First-principles data

According to DFT-r2SCAN, IrRhAl2 [P4/mmm] (+2% biaxial strain in the (001) plane, other dimensions held) has an electronic DOS in a window of about ±0.2 eV centered on the Fermi energy of 0.279 states/eV per atom, a mean carrier speed at the Fermi energy of 4.422 10⁵ m/s, a strain-induced change in total energy of 16.90 meV/atom and an average of the two in-plane principal stresses (tension taken as positive) of 9.774 GPa.
At the DFT-r2SCAN level, nickel disilicide [No. 225] (biaxial ε_∥ = -1.2%, (001) plane) shows an electronic DOS in a window of about ±0.2 eV centered on the Fermi energy of 0.278 states/eV per atom and a mean carrier speed at the Fermi energy of 7.309 10⁵ m/s.
According to DFT (LDA), TaSiC2 [P3m1] has an electronic DOS in a window of about ±0.2 eV centered on the Fermi energy of 0.291 states/eV per atom.
At the DFT-PBEsol level, cubic perovskite BaMoO3 [No. 221] (biaxial ε_∥ = +3%, (110) plane) shows an electronic DOS in a window of about ±0.2 eV centered on the Fermi energy of 0.389 states/eV per atom, a strain-induced change in total energy of 20.96 meV/atom and an average of the two in-plane principal stresses (tension taken as positive) of 8.868 GPa.
At the DFT-PBE level, cobalt monoboride [No. 62] (remark: doubtful) shows an electronic DOS in a window of about ±0.2 eV centered on the Fermi energy of 0.196 states/eV per atom.
According to optB88-vdW, ordered PtS1.5Se0.5 [No. 156] (remark: doubtful) has an electronic DOS in a window of about ±0.2 eV centered on the Fermi energy of 0.101 states/eV per atom.
At the DFT-PBE level, MoN2Zr [No. 164] shows an electronic DOS in a window of about ±0.2 eV centered on the Fermi energy of 0.336 states/eV per atom, a mean carrier speed at the Fermi energy of 3.483 10⁵ m/s, a shear modulus (VRH average) of 177.5 GPa, a Hill Young's modulus E_H of 439.4 GPa, a second-order elastic constant C11 of 444.0 GPa and a second-order elastic constant C12 of 160.2 GPa.
According to vdW-DF-cx, Au3InSb [No. 10] (+3% strain along the [001] axis, no transverse cell relaxation) has an electronic DOS in a window of about ±0.2 eV centered on the Fermi energy of 0.366 states/eV per atom.
At the DFT-PBEsol level, CdPSbSn [No. 160] shows an electronic DOS in a window of about ±0.2 eV centered on the Fermi energy of 0.375 states/eV per atom and a mean carrier speed at the Fermi energy of 4.226 10⁵ m/s.
According to rVV10, Li2MoO4Zr [No. 187] (biaxial ε_∥ = -3%, (0001) plane) has an electronic DOS in a window of about ±0.2 eV centered on the Fermi energy of 0.575 states/eV per atom.
At the DFT-PBEsol level, Cd3O4Sr [No. 221] (lattice fixed to that of SrEu3O4) (remark: doubtful) shows an electronic DOS in a window of about ±0.2 eV centered on the Fermi energy of 0.049 states/eV per atom.
According to DFT (LDA), Cd2O6SnZr [No. 123] (remark: doubtful) has an electronic DOS in a window of about ±0.2 eV centered on the Fermi energy of 0.064 states/eV per atom.